## Fe9Co17Al6 intermetallic in Fm-3m
DFT (r2SCAN) results
K0: 203 GPa

## Sr5Sc2Nb3Te5 in I4/mmm
DFT (PBEsol) results
K0: 44 GPa

## Pd5SnP (palladium tin phosphide) in P4/mmm
DFT (r2SCAN) results
K0: 171 GPa

## LuB2C2 in P4/mbm
DFT (r2SCAN) results
K0: 193 GPa

## Co2Ni2Pt intermetallic in I4/mmm
DFT (r2SCAN) results
K0: 223 GPa

## CaGe2O5 in Pbca
DFT (r2SCAN) results
K0: 111 GPa

## Co16Nb15TiGe12Si4 in Pm
DFT (r2SCAN) results
K0: 205 GPa

## Sc11Nb3O24 (scandium niobium oxide) in P1
DFT (r2SCAN) results
K0: 182 GPa

## Sn9CsSe12S6 in P-3m1
r2SCAN+rVV10 results
K0: 17 GPa

## Bi4TlK5Se2S8 in R-3m
r2SCAN+rVV10 results
K0: 43 GPa

## ordered CdTe0.5S0.5 in Pna21
DFT (r2SCAN) results
K0: 49 GPa

## CuAu-type BiNa
DFT (r2SCAN) results
K0: 32 GPa

## Rh2BiSb in P21/m
r2SCAN+D4 results
K0: 134 GPa

## TlRb2As2Cl9 in P-3m1
r2SCAN+rVV10 results
K0: 21 GPa

## Na3Dy4Cu24AuO32 in Im-3
r2SCAN+U results
K0: 166 GPa

## NaLiCd2Al2F12 in P312
r2SCAN+rVV10 results
K0: 86 GPa

## KTiAs2 (potassium titanium arsenide) in P63/mmc
DFT (r2SCAN) results
K0: 46 GPa

## Ba3RuO5 (barium ruthenium oxide) in P4/mmm
DFT (r2SCAN) results
K0: 108 GPa

## LiScNiSn intermetallic in F-43m
DFT (r2SCAN) results
K0: 99 GPa

## Y2Mg2Ni intermetallic in I4/mmm
DFT (LDA) results
K0: 57 GPa

## Hf3Zn5 intermetallic in R-3m
DFT (r2SCAN) results
K0: 120 GPa

## BeAu2O4HF in Cmcm
r2SCAN+rVV10 results
K0: 95 GPa

## RbCuZrS3 (rubidium copper zirconium sulfide) in Cmcm
DFT (r2SCAN) results
K0: 44 GPa

## ordered Cs0.5Rb0.5GdO2 in P-6m2
DFT (r2SCAN) results
K0: 82 GPa

## ZrBaKSbO6 in P4/nmm
DFT (r2SCAN) results
K0: 167 GPa

## Nb3GeC2 in P63/mmc
DFT (r2SCAN) results
K0: 226 GPa

## LiNO3 in R-3c
DFT (r2SCAN) results
K0: 46 GPa
expt.: bulk modulus = 40 GPa

## ordered Na0.75Li0.25CO2 in P1
r2SCAN+rVV10 results
K0: 41 GPa

## ordered HfGe0.4Si0.6O4 in I41/amd
DFT (r2SCAN) results
K0: 230 GPa

## Nb8N9 (niobium nitride) in I-4m2
DFT (r2SCAN) results
K0: 328 GPa

## InTlSeS in R3m
r2SCAN+rVV10 results
K0: 53 GPa

## Sn2GeO6 in P21/c
DFT (r2SCAN) results
K0: 212 GPa